Relaxed structures from a DFT study of these cases:
- C on O's site with added H near the interface of amorphous HfO2 on amorphous In3GaZn2O8
- C on O's site near the interface of amorphous HfO2 on amorphous In3GaZn2O8

They can include metastable forms and reference structures, such as a clean host or a free molecule. Learned potentials proposed many of the starting structures, and made any amorphous part.

A periodic cell (CGa10Hf40In30O159Zn20, charge +4), relaxed in r2SCAN:
260
Lattice="11 0 0 0 11 0 0 0 26.6804" pbc="T T T"
O 4.367 5.727 0.32
In 1.724 9.244 0.267
O 5.083 10.967 0.508
Ga 0.821 4.071 0.704
O 3.469 8.242 0.72
O 10.469 5.408 0.847
In 9.642 1.796 0.917
Zn 5.051 1.828 1.053
O 0.324 7.773 1.151
O 7.024 5.323 1.395
Zn 6.935 7.43 1.524
O 7.453 9.624 1.463
In 9.666 9.346 1.793
O 0.568 2.618 1.879
O 0.74 10.188 1.908
In 1.87 0.953 2.009
O 1.934 5.026 1.954
In 4.849 9.486 1.966
In 3.658 6.489 2.087
O 8.782 7.391 2.231
Zn 7.234 0.376 2.262
Zn 5.895 4.093 2.329
In 8.877 5.188 2.315
O 9.26 0.367 2.43
O 3.57 2.139 2.412
Ga 0.724 6.42 2.404
O 6.386 2.232 2.503
O 9.134 3.141 2.771
O 5.361 7.597 2.801
O 3.152 10.409 2.963
Zn 3.01 3.78 3.263
O 2.113 7.287 3.303
O 4.602 4.981 3.442
O 10.566 5.702 3.643
O 5.816 10.652 3.568
In 1.597 9.214 3.72
Zn 4.307 0.867 3.797
Zn 7.708 2.403 3.919
In 10.999 3.46 3.949
O 10.372 9.12 3.965
O 0.749 1.322 4.172
O 7.888 5.519 4.259
In 10.016 0.172 4.427
In 9.158 7.365 4.439
In 5.789 6.47 4.623
O 8.041 0.621 4.869
O 1.915 3.804 4.861
O 7.226 7.97 5.088
In 6.67 9.88 5.34
O 3.581 1.305 5.498
O 7.109 3.027 5.689
O 9.837 3.607 5.703
O 3.944 6.844 5.822
O 1.935 9.221 5.8
Ga 8.139 4.587 5.862
In 1.598 1.319 6.113
In 2.726 5.168 6.205
O 6.315 5.367 6.374
O 9.952 7.702 6.359
O 10.758 0.121 6.456
O 4.834 9.655 6.497
Ga 3.418 8.432 6.576
Zn 0.176 9.149 6.659
In 7.792 1.37 6.831
Ga 4.298 0.382 6.913
Zn 5.565 3.493 6.902
O 7.668 10.309 7.197
O 5.708 1.425 7.409
O 1.121 5.566 7.422
In 10.695 4.035 7.618
O 3.855 4.072 7.554
O 8.778 5.183 7.576
O 0.882 2.316 7.847
Ga 9.273 6.963 7.836
Zn 6.378 6.416 7.866
O 2.804 0.369 7.969
O 9.068 2.106 8.247
O 3.014 8.14 8.422
In 10.514 0.583 8.576
O 0.28 9.518 8.597
O 7.72 7.601 8.671
Zn 1.514 6.752 8.891
O 6.333 3.563 8.971
In 7.331 9.721 9.109
Zn 2.142 2.085 9.297
O 10.501 7.033 9.25
Zn 5.666 1.706 9.356
In 2.223 9.922 9.393
O 5.468 6.25 9.546
In 8.268 3.559 9.637
In 4.364 4.427 9.569
O 10.26 4.32 9.755
O 3.944 2.343 9.977
O 9.219 10.326 9.95
O 6.436 0.252 10.248
O 1.059 0.573 10.179
O 2.823 5.913 10.177
Ga 10.477 8.823 10.242
In 4.087 7.655 10.396
O 6.091 8.76 10.621
Ga 9.917 5.951 10.704
O 1.268 8.256 10.79
In 7.048 6.956 10.85
O 3.639 9.664 10.973
O 9.041 2.31 11.116
O 1.68 3.074 11.156
O 8.162 5.238 11.205
O 9.117 7.724 11.236
Ga 5.339 10.32 11.512
O 6.576 2.927 11.698
In 9.066 0.417 11.809
In 10.714 3.213 11.913
In 2.094 5.014 11.928
In 3.489 2.148 12.046
O 4.06 4.184 12.035
Zn 0.971 0.27 12.073
O 10.954 5.395 12.138
O 10.639 9.764 12.199
O 5.241 6.831 12.31
O 5.107 0.951 12.501
C 6.784 2.234 12.577
In 1.215 8.299 12.863
O 10.66 1.396 13.025
O 7.775 10.315 12.963
Zn 8.049 5.146 13.206
Ga 4.97 5.235 13.208
In 9.032 8.605 13.166
O 2.403 0.807 13.311
O 2.142 6.429 13.466
O 5.223 9.756 13.476
O 1.09 3.732 13.802
O 6.445 4.376 13.842
O 7.658 7.175 13.84
Zn 5.84 7.954 13.872
O 10.604 7.506 13.972
Hf 6.324 0.402 14.236
Zn 3.435 10.309 14.24
O 9.419 4.439 14.311
Hf 0.158 5.58 14.406
O 2.317 8.728 14.58
Hf 1.037 1.882 14.687
O 4.262 5.31 14.927
O 5.181 1.999 15.078
O 0.593 10.787 15.294
O 8.027 0.464 15.363
Hf 3.122 6.961 15.374
Zn 9.846 0.303 15.539
O 4.92 7.962 15.591
O 10.403 2.25 15.735
Zn 8.295 6.728 15.651
Hf 5.771 3.951 15.778
O 1.549 5.764 15.947
O 2.389 2.332 16.107
O 5.761 10.756 16.097
O 10.016 5.93 16.194
O 3.124 10.713 16.164
O 7.452 2.857 16.353
Hf 9.282 3.84 16.399
O 6.885 5.516 16.408
Hf 1.471 9.656 16.736
Hf 4.28 1.232 16.785
O 7.682 8.09 16.887
Hf 5.796 8.939 17.148
O 2.518 7.846 17.227
Hf 7.708 1 17.328
O 4.526 3.479 17.303
O 10.811 8.284 17.353
O 0.114 4.084 17.545
O 9.506 10.727 17.524
Hf 0.621 6.395 17.696
Hf 2.026 3.327 17.826
O 8.637 4.657 18.144
O 5.877 1.308 18.231
O 9.183 2.08 18.241
Hf 9.043 8.835 18.293
Hf 7.065 5.999 18.379
O 5.356 7.395 18.394
O 1.311 10.668 18.433
O 4.492 9.893 18.48
O 7.233 10.091 18.469
O 3.324 1.867 18.609
O 2.166 5.155 18.705
O 0.878 2.145 19.057
Hf 10.482 0.587 19.21
O 5.979 4.782 19.34
Hf 5.187 2.986 19.43
Hf 10.051 3.683 19.418
O 8.375 7.219 19.42
Hf 3.658 8.145 19.415
O 10.678 5.851 19.481
O 1.517 7.7 19.693
O 10.028 9.538 19.919
Hf 5.899 10.703 20.018
Hf 2.501 0.676 20.074
O 6.806 2.378 20.432
Hf 1.548 5.754 20.631
O 3.656 6.544 20.636
O 4.505 1.035 20.678
O 9.817 1.943 20.671
O 8.68 4.515 20.678
O 2.719 9.707 20.708
O 5.08 9.025 20.872
O 0.634 0.187 20.966
O 0.47 3.984 21.022
O 4.289 3.67 21.13
Hf 9.305 6.343 21.137
Hf 0.712 9.066 21.16
O 7.316 10.63 21.372
O 2.298 1.92 21.696
O 0.13 6.974 21.831
Hf 7.489 3.417 21.931
Hf 0.312 2.125 22.072
O 8.021 7.6 22.051
Hf 4.438 5.473 22.218
O 6.448 5.153 22.369
O 2.29 5.597 22.511
Hf 3.922 9.123 22.595
Hf 4.152 2.135 22.65
Hf 8.204 9.507 22.656
O 1.979 8.558 22.788
O 10.226 9.378 22.753
O 4.208 0.022 23.095
O 8.913 5.382 23.058
O 6.207 2.312 23.206
O 8.926 2.586 23.219
O 4.819 7.348 23.241
O 4.073 4.032 23.621
O 0.621 0.637 23.705
O 0.465 3.213 23.794
Hf 7.295 6.56 23.787
Hf 1.425 6.846 23.787
O 8.64 10.883 24.246
O 7.284 8.614 24.257
Hf 9.748 4.155 24.487
O 3.236 1.819 24.555
Hf 7.54 1.668 24.651
Hf 10.53 10.22 24.663
O 10.99 5.87 24.822
O 3.778 9.17 24.835
O 6.152 0.159 24.913
O 5.797 5.787 24.981
O 2.847 6.279 25.036
O 0.617 8.457 25.223
Hf 4.145 0.092 25.252
Hf 1.2 1.857 25.26
O 8.048 3.494 25.425
O 8.46 6.277 25.497
Hf 3.867 4.296 25.593
Hf 4.532 7.363 25.592
Hf 7.305 9.854 26.076
O 10.861 0.52 26.181
O 10.601 3.1 26.165
Hf 10.148 7.062 26.221
O 9.306 9.061 26.234
O 2.168 3.499 26.256
Zn 6.795 4.676 26.276
O 5.308 3.16 26.393
O 2.403 0.29 26.496
O 7.942 0.942 26.616
O 6.074 8.248 26.593

A periodic cell (CGa10Hf40In30O159Zn20, charge +2), relaxed in r2SCAN:
260
Lattice="11 0 0 0 11 0 0 0 26.6804" pbc="T T T"
In 1.722 9.243 0.247
O 4.357 5.74 0.325
O 5.058 10.996 0.51
Ga 0.837 4.065 0.726
O 3.471 8.26 0.734
In 9.632 1.813 0.914
O 10.512 5.384 0.893
Zn 5.049 1.858 1.06
O 0.406 7.777 1.126
O 7.001 5.295 1.416
Zn 6.912 7.388 1.403
O 7.407 9.648 1.477
O 8.857 7.341 1.631
In 9.63 9.389 1.762
O 0.591 2.6 1.907
O 0.716 10.203 1.909
In 1.895 0.943 1.962
O 1.952 5.048 1.953
In 4.868 9.507 1.963
In 3.654 6.512 2.096
Zn 7.208 0.4 2.279
In 8.883 5.243 2.305
O 9.238 0.399 2.438
O 3.577 2.145 2.439
Zn 5.878 4.117 2.402
Ga 0.737 6.437 2.392
O 6.422 2.273 2.451
O 9.165 3.196 2.769
O 5.39 7.605 2.754
O 3.131 10.4 2.958
Zn 3.012 3.8 3.262
O 2.111 7.302 3.336
O 4.595 5.027 3.479
O 10.515 5.871 3.644
O 5.777 10.7 3.578
In 1.556 9.226 3.717
Zn 4.229 0.847 3.858
Zn 7.723 2.458 3.879
O 10.288 9.104 3.889
In 10.995 3.404 3.975
O 7.909 5.634 4.234
O 0.687 1.305 4.285
In 9.956 0.148 4.457
In 5.784 6.591 4.626
In 9.232 7.385 4.565
O 8.007 0.705 4.849
O 1.848 3.986 4.766
O 7.289 8.101 4.912
In 6.654 9.954 5.36
O 3.473 1.282 5.531
O 7.056 3.145 5.587
O 9.817 3.691 5.698
O 3.887 6.976 5.749
Ga 8.111 4.664 5.835
O 1.855 9.325 5.819
In 2.612 5.336 6.13
In 1.524 1.069 6.242
O 6.34 5.523 6.353
O 10.585 0.075 6.524
O 10.008 7.774 6.455
O 4.813 9.696 6.482
Ga 3.369 8.518 6.606
In 7.68 1.476 6.793
Zn 5.463 3.599 6.76
Zn 0.199 9.208 6.898
Ga 4.271 0.413 6.965
O 7.607 10.415 7.204
O 5.63 1.556 7.29
O 3.797 4.263 7.409
O 1.075 5.594 7.485
In 10.718 4.001 7.625
O 8.782 5.228 7.564
O 2.738 0.256 7.949
O 0.817 2.226 7.908
Ga 9.213 7.029 7.881
Zn 6.273 6.372 7.992
O 8.899 2.286 8.211
O 2.973 8.13 8.416
O 7.621 7.644 8.529
In 10.221 0.644 8.616
O 6.208 3.711 8.689
O 0.323 9.77 8.818
Zn 1.484 6.763 9.008
In 7.131 9.621 9.069
Zn 5.684 1.78 9.298
In 8.105 3.982 9.332
O 10.427 7.074 9.28
Zn 2.102 2.014 9.352
In 4.27 4.48 9.46
In 2.355 9.85 9.555
O 5.526 6.201 9.727
O 3.964 2.476 9.833
O 10.174 4.303 9.765
O 5.663 10.937 9.756
O 8.976 10.172 9.93
O 2.788 5.868 10.251
Ga 10.411 8.858 10.309
O 10.469 1.34 10.54
In 4.148 7.473 10.61
O 2.251 0.554 10.708
O 7.253 2.52 10.803
Ga 9.903 5.987 10.789
O 1.197 8.182 10.772
O 6.21 8.719 10.857
O 1.689 3.105 11.128
O 8.142 5.241 11.109
O 3.601 9.314 11.279
In 7.087 6.961 11.415
O 9.174 7.706 11.372
Ga 5.247 10.25 11.502
In 10.67 3.14 11.621
In 9.043 0.352 11.811
C 7.991 2.284 11.764
In 3.568 1.956 11.889
Zn 0.906 0.436 12.03
O 4.076 4.045 12.083
In 2.131 4.905 12.065
O 10.958 5.351 12.163
O 10.678 9.824 12.17
O 5.385 0.943 12.365
O 5.178 6.745 12.48
In 1.311 8.33 12.832
Zn 8.259 3.938 12.952
O 10.672 1.536 13.12
O 7.789 10.23 13.076
Ga 5.049 5.053 13.214
In 9.112 8.644 13.289
O 2.485 0.934 13.456
O 2.194 6.46 13.472
O 5.121 9.789 13.586
O 6.529 4.15 13.764
O 7.575 7.307 13.769
O 1.174 3.854 13.902
O 10.698 7.558 14
Zn 5.778 8.007 13.958
Hf 6.314 0.346 14.209
Zn 3.348 10.37 14.3
O 9.306 4.577 14.413
Hf 0.119 5.601 14.41
O 2.304 8.728 14.647
Hf 1.091 1.999 14.654
O 4.335 5.261 14.933
O 5.193 1.934 15.083
O 8.04 0.545 15.321
O 0.602 10.826 15.324
Hf 3.128 6.914 15.369
Zn 9.868 0.42 15.458
Zn 8.227 6.595 15.475
Hf 5.805 3.883 15.742
O 4.893 7.928 15.665
O 10.442 2.323 15.774
O 1.541 5.772 15.963
O 5.833 10.739 16.147
O 2.423 2.348 16.166
O 10.017 5.958 16.243
O 3.143 10.699 16.254
O 7.475 2.838 16.386
Hf 9.281 3.863 16.433
O 6.898 5.46 16.383
Hf 1.458 9.653 16.719
Hf 4.3 1.226 16.813
O 7.67 7.995 16.882
Hf 5.808 8.918 17.172
Hf 7.706 0.961 17.305
O 4.633 3.426 17.314
O 2.517 7.821 17.27
O 10.82 8.288 17.36
O 9.483 10.705 17.504
O 0.095 4.094 17.606
Hf 0.619 6.402 17.704
Hf 1.986 3.308 17.863
O 8.616 4.637 18.192
O 5.893 1.275 18.281
O 9.169 2.042 18.278
Hf 7.059 5.999 18.342
Hf 9.029 8.806 18.256
O 5.342 7.381 18.423
O 1.292 10.654 18.45
O 4.492 9.875 18.507
O 7.234 10.04 18.486
O 3.328 1.889 18.644
O 2.166 5.14 18.736
O 0.86 2.116 19.084
Hf 10.457 0.554 19.208
O 5.976 4.802 19.35
Hf 5.201 2.998 19.43
Hf 10.023 3.659 19.444
O 8.356 7.205 19.418
Hf 3.626 8.13 19.392
O 10.662 5.851 19.508
O 1.486 7.69 19.713
O 10.004 9.513 19.911
Hf 5.883 10.69 20.017
Hf 2.483 0.665 20.068
O 6.798 2.411 20.47
Hf 1.519 5.75 20.649
O 4.495 1.024 20.696
O 9.806 1.919 20.698
O 8.683 4.506 20.719
O 3.624 6.553 20.656
O 2.703 9.693 20.712
O 5.066 9.021 20.895
O 0.62 0.171 20.975
O 0.463 3.969 21.034
O 4.275 3.679 21.136
Hf 9.277 6.351 21.127
Hf 0.688 9.06 21.16
O 7.308 10.649 21.369
O 2.282 1.91 21.695
O 0.088 6.973 21.86
Hf 7.46 3.453 21.964
Hf 0.299 2.119 22.074
O 7.998 7.61 22.056
Hf 4.396 5.479 22.226
O 6.409 5.184 22.381
O 2.25 5.619 22.539
Hf 4.133 2.132 22.639
Hf 3.886 9.123 22.584
Hf 8.185 9.521 22.65
O 1.94 8.557 22.8
O 10.203 9.392 22.756
O 4.194 0.016 23.1
O 8.872 5.388 23.075
O 6.175 2.337 23.234
O 8.885 2.608 23.247
O 4.782 7.362 23.269
O 4.028 4.033 23.624
O 0.602 0.649 23.706
O 0.43 3.228 23.803
Hf 7.264 6.578 23.793
Hf 1.349 6.858 23.822
O 8.612 10.909 24.236
O 7.274 8.634 24.257
O 3.201 1.809 24.54
Hf 9.723 4.191 24.516
Hf 7.52 1.693 24.659
Hf 10.502 10.23 24.663
O 6.128 0.175 24.914
O 10.93 5.895 24.894
O 3.718 9.187 24.854
O 5.756 5.788 24.983
O 2.799 6.295 25.057
Hf 4.123 0.104 25.249
O 0.575 8.485 25.23
Hf 1.174 1.876 25.252
O 8.047 3.498 25.472
O 8.399 6.264 25.502
Hf 3.856 4.313 25.592
Hf 4.488 7.375 25.582
Hf 7.281 9.885 26.07
O 10.846 0.54 26.181
O 10.601 3.111 26.186
O 9.286 9.133 26.216
O 2.174 3.485 26.273
Zn 6.766 4.681 26.284
Hf 10.039 7.096 26.339
O 5.288 3.149 26.354
O 2.388 0.304 26.51
O 7.931 0.949 26.618
O 6.038 8.285 26.553

A periodic cell (CGa10Hf40In30O159Zn20, charge +1, net moment 1 μB), relaxed in r2SCAN:
260
Lattice="11 0 0 0 11 0 0 0 26.6804" pbc="T T T"
In 1.728 9.255 0.237
O 4.365 5.757 0.32
O 5.073 0.015 0.506
Ga 0.847 4.077 0.726
O 3.478 8.279 0.728
In 9.644 1.823 0.926
O 10.522 5.396 0.898
Zn 5.076 1.873 1.078
O 0.413 7.792 1.126
O 7.018 5.305 1.416
Zn 6.92 7.394 1.396
O 7.42 9.668 1.476
O 8.865 7.348 1.603
In 9.63 9.395 1.771
O 0.615 2.606 1.911
O 1.962 5.069 1.937
O 0.725 10.22 1.893
In 1.92 0.952 1.964
In 4.876 9.53 1.958
In 3.656 6.531 2.087
Zn 7.229 0.418 2.29
In 8.9 5.253 2.313
Zn 5.906 4.132 2.422
Ga 0.74 6.448 2.392
O 9.256 0.407 2.457
O 3.604 2.144 2.455
O 6.459 2.294 2.459
O 5.394 7.625 2.731
O 9.184 3.198 2.757
O 3.147 10.42 2.966
Zn 3.029 3.813 3.231
O 2.113 7.323 3.324
O 4.599 5.046 3.456
O 5.785 10.724 3.564
O 10.522 5.903 3.653
In 1.547 9.247 3.684
Zn 4.23 0.856 3.913
Zn 7.753 2.476 3.908
O 10.291 9.1 3.884
In 0.015 3.362 3.982
O 7.92 5.628 4.22
O 0.744 1.266 4.292
In 9.976 0.144 4.481
In 5.78 6.627 4.605
In 9.242 7.385 4.595
O 1.86 3.997 4.721
O 7.303 8.132 4.829
O 8.021 0.716 4.868
In 6.644 9.957 5.335
O 3.604 1.314 5.632
O 7.015 3.138 5.616
O 9.774 3.612 5.655
O 3.861 7.025 5.661
Ga 8.076 4.671 5.833
O 1.851 9.435 5.765
In 2.614 5.363 6.08
In 1.613 0.964 6.244
O 6.349 5.598 6.306
O 10.614 0.028 6.516
O 9.913 7.829 6.512
Ga 3.357 8.565 6.541
O 4.817 9.739 6.485
In 7.676 1.469 6.817
Zn 5.457 3.627 6.804
Zn 0.25 9.15 6.93
Ga 4.38 0.456 7.118
O 7.548 10.399 7.192
O 3.78 4.309 7.39
O 1.012 5.548 7.359
O 8.815 5.192 7.522
O 5.696 1.658 7.551
In 10.707 3.926 7.585
O 0.863 2.176 7.888
Ga 9.169 6.979 7.918
O 2.785 0.236 7.987
Zn 6.151 6.224 8.07
O 8.944 2.264 8.198
O 2.768 8.101 8.234
In 10.285 0.595 8.568
O 6.211 4.209 8.636
O 7.557 7.51 8.683
O 0.399 9.731 8.826
Zn 1.46 6.693 8.884
In 7.105 9.578 9.052
In 8.097 3.921 9.341
O 10.454 7.027 9.255
Zn 2.115 1.909 9.386
In 4.215 4.507 9.46
Zn 5.7 1.638 9.584
In 2.472 9.748 9.555
O 5.445 10.735 9.63
O 10.178 4.275 9.736
O 5.208 6.463 9.776
O 9.005 10.139 9.78
O 3.988 2.493 9.854
O 2.57 5.671 10.217
Ga 10.474 8.811 10.271
O 10.619 1.187 10.503
O 2.37 0.449 10.742
O 7.14 2.54 10.666
Ga 9.876 5.949 10.787
O 1.29 8.131 10.777
O 8.092 5.262 11.047
In 6.962 6.973 11.015
In 3.712 7.18 11.142
O 6.666 8.982 11.123
O 1.612 2.943 11.225
O 9.203 7.677 11.297
O 3.688 9.188 11.289
In 10.514 3.024 11.533
Ga 5.262 10.155 11.49
In 8.953 0.309 11.604
C 7.988 2.247 11.668
In 3.573 1.926 11.913
Zn 0.904 0.421 11.969
O 4.03 4.058 12.106
In 2.015 4.764 12.122
O 10.674 9.778 12.098
O 10.887 5.274 12.189
O 5.4 0.885 12.281
O 5.343 6.717 12.5
In 1.23 8.345 12.842
Zn 8.132 3.799 12.952
O 2.559 6.616 13.139
O 10.652 1.463 13.152
Ga 5.026 5.053 13.246
In 9.049 8.597 13.178
O 7.982 10.381 13.223
O 2.49 0.927 13.488
O 5.155 9.796 13.613
O 6.459 4.115 13.826
O 10.666 7.473 13.925
O 1.182 3.887 13.961
O 7.627 7.379 13.963
Zn 5.847 8.014 13.961
Hf 6.33 0.374 14.2
Zn 3.366 10.349 14.303
O 9.195 4.474 14.422
Hf 10.934 5.524 14.389
O 2.224 8.752 14.642
Hf 1.126 2.002 14.687
Zn 9.775 0.62 14.823
O 4.285 5.27 14.956
O 5.173 1.918 15.099
Hf 3.122 6.965 15.316
O 8.018 0.596 15.391
O 0.472 10.871 15.353
Zn 8.204 6.62 15.584
O 10.44 2.363 15.722
O 4.873 7.95 15.656
Hf 5.771 3.889 15.782
O 1.461 5.893 15.805
O 5.822 10.721 16.14
O 2.425 2.34 16.192
O 9.958 5.913 16.241
O 3.095 10.695 16.248
O 6.834 5.47 16.434
O 7.43 2.854 16.454
Hf 9.249 3.819 16.465
Hf 1.364 9.695 16.682
Hf 4.309 1.175 16.83
O 7.641 7.965 16.993
O 2.477 7.815 17.246
Hf 5.798 8.917 17.182
Hf 7.758 0.947 17.335
O 4.573 3.421 17.348
O 10.783 8.273 17.36
O 0.142 4.114 17.586
Hf 0.632 6.4 17.643
O 9.459 10.7 17.633
Hf 2.036 3.311 17.885
O 9.233 2.1 18.233
O 8.622 4.666 18.219
O 5.907 1.267 18.293
Hf 9.025 8.813 18.312
Hf 7.048 6.011 18.377
O 5.303 7.386 18.432
O 4.472 9.898 18.502
O 7.206 10.028 18.508
O 1.279 10.662 18.457
O 3.341 1.851 18.653
O 2.18 5.181 18.702
O 0.891 2.14 19.106
Hf 10.478 0.571 19.209
Hf 5.21 2.983 19.434
Hf 10.058 3.691 19.435
O 5.965 4.798 19.372
Hf 3.604 8.15 19.376
O 10.68 5.876 19.497
O 8.339 7.206 19.477
O 1.493 7.722 19.728
O 10.009 9.493 19.971
Hf 5.888 10.695 20.023
Hf 2.487 0.67 20.085
O 6.819 2.416 20.473
Hf 1.531 5.78 20.63
O 3.625 6.571 20.65
O 4.507 1.041 20.712
O 9.817 1.947 20.689
O 8.716 4.511 20.735
O 2.71 9.71 20.73
O 5.068 9.03 20.892
O 0.622 0.186 20.99
O 0.489 3.992 21.033
O 4.273 3.682 21.134
Hf 9.294 6.361 21.132
Hf 0.694 9.074 21.177
O 7.313 10.656 21.378
O 2.29 1.919 21.711
O 0.105 6.984 21.869
Hf 7.478 3.465 21.961
Hf 0.306 2.141 22.071
O 8.019 7.619 22.078
Hf 4.404 5.488 22.208
O 6.419 5.194 22.377
O 2.263 5.632 22.53
Hf 4.145 2.144 22.641
Hf 3.899 9.132 22.584
Hf 8.2 9.53 22.655
O 1.957 8.565 22.816
O 10.217 9.398 22.78
O 4.204 0.027 23.103
O 8.879 5.394 23.084
O 6.189 2.352 23.236
O 8.9 2.617 23.25
O 4.797 7.369 23.267
O 4.042 4.05 23.621
O 0.607 0.667 23.711
O 0.44 3.246 23.805
Hf 7.272 6.588 23.795
Hf 1.359 6.862 23.815
O 8.622 10.923 24.239
O 7.279 8.651 24.261
O 3.214 1.826 24.543
Hf 9.733 4.205 24.521
Hf 7.533 1.707 24.66
Hf 10.511 10.245 24.671
O 6.14 0.192 24.914
O 10.941 5.905 24.9
O 3.736 9.201 24.855
O 5.767 5.796 24.986
O 2.81 6.306 25.052
Hf 4.136 0.119 25.249
O 0.582 8.497 25.232
Hf 1.184 1.89 25.253
O 8.056 3.512 25.474
O 8.408 6.279 25.501
Hf 3.869 4.325 25.589
Hf 4.499 7.387 25.578
Hf 7.29 9.901 26.072
O 10.859 0.558 26.188
O 10.612 3.123 26.192
O 9.295 9.152 26.216
O 2.186 3.5 26.272
Zn 6.773 4.688 26.29
Hf 10.044 7.111 26.342
O 5.296 3.159 26.359
O 2.401 0.317 26.508
O 7.945 0.964 26.621
O 6.046 8.302 26.552
